Simulation summary

With transition-state theory on ωB97M-V//r2SCAN+rVV10, we obtain for the reaction C11H19O2* + H2O → Hthd + OH* at a full inhibitor layer of 2,2,6,6-tetramethyl-3,5-heptanedione (enol) (bound by Hthd + OH* → C11H19O2* + H2O; 1.7 per nm²) on amorphous HfO2 with 6.7 OH per nm² (1.19 nm² cell, gas at 10 Pa) (remark: r2SCAN+rVV10 missed its lab check on layers' densities and losses; crowded by its periodic images; one patch of a glass that a learned potential made) an Arrhenius activation energy of the reaction from the adsorbed state at 250 °C of 1.88 eV, a log10 of the first-order rate constant for reaction of the adsorbed species, in s⁻¹, at 250 °C of -5.0, a log10(k_rev/s⁻¹) at 250 °C of 12.4 and a decadic logarithm of the reaction probability per incident molecule at 250 °C of -11.7.